Simulation summary

## dissociative electron ionisation of an isolated PClBr₂ molecule giving neutral PClBr, Br⁺ and 2 outgoing electrons
r2SCAN-D4//ωB97X-D3(BJ) results
remark: not checked against measurements
thermochemical threshold energy at 0 K: 14.41 eV

## bare W(110), reaction [C5H4N]* + MoO2Cl2 → Cl* + [C5H4N]MoO2Cl* at a full inhibitor layer of pyridine (bound by pyridine → C5H4N* + ½ H2; 4.7 per nm²), less one molecule per cell,, 1.48 nm² cell, gas at 10 Pa
transition-state theory on optB88-vdW//r2SCAN+rVV10 results
remark: not checked against measurements; from a constrained structure, not a true saddle; with estimated vibrations
log10 of the rate constant of the reaction from the adsorbed state in s⁻¹ (400 °C): 12.0

## amorphous indium zinc oxide (In:Zn = 1:3 in atomic ratio) with interstitial hydrogen, realization no. 4 of the 153-atom cell
r²SCAN results
remark: a learned potential made the glass; the activation energy is too high, to judge by measurements
long-range migration barrier from the deepest site (charge +1): 1.06 eV

## clean Ru(0001) surface after addition of 4.0 H/nm², recoil ejection of H from the surface, 3.101 eV primary knock-on atom H in the topmost position, 3 H–Ru bonds to the slab, directed along the normal toward vacuum, 0.76 nm² cell, 0 K, one simulation
r2SCAN molecular dynamics results
rise of the H (at 2.28 fs): 0.54 Å
rise of the H (at 4.98 fs): 1.06 Å
rise of the H (at 8.82 fs): 1.58 Å
rise of the H (at 13.66 fs): 2.02 Å

## ordered Ga₀.₁₂₅Al₀.₈₇₅N (space group Cm, no. 8), substitutional Ti impurity at the Al site, ordered alloy, Wyckoff position 4b, coordinated by 4 N at an average distance of 1.89 Å
HSE results
remark: less sure for a partly filled d or f shell; the host's gap may be too narrow; this method missed its lab check
transition level above valence band (+1/0): 3.51 eV
transition level below conduction band (+1/0): 1.72 eV
transition level above valence band (0/-1): 4.88 eV
transition level below conduction band (0/-1): 0.35 eV

## reaction [TiF₃(OH)(H₂O)₂] + HF ⇌ [TiF₄(H₂O)₂] + H₂O in aqueous solution
LC-ωPBE-D3(BJ)/SMD//B3LYP-D4 with no outer waters results
remark: not checked against measurements, and ωB97M-V/SMD's mean absolute error on binding constants is 8.1 log units
log10 of the equilibrium constant at 25 °C: 7.7

## L1_2 Al₃Sc(111)/N/L1_2 Al₃Sc(111) junction with 8.1 N atoms/nm², bottom layer named first, in-plane close-packed rows parallel, upper lead aligned with lower lead
RPBE results
remark: the same calculation in r2SCAN missed its lab check; an idealized interface; the parted faces rebuild; a lower structure may exist
work of separation (at the weakest cut): 1.91 J/m²

## a-InGaZnO (In:Ga:Zn = 1:1:2), O atom (bonded to 1 In, 1 Ga and 2 Zn at 1.92 to 2.19 Å), quenched structure 1, no defects
r²SCAN results
remark: such values missed their lab check; a learned potential made the glass
quadrupole coupling C_Q of ¹⁷O: 2.39 MHz
field-gradient asymmetry η: 0.88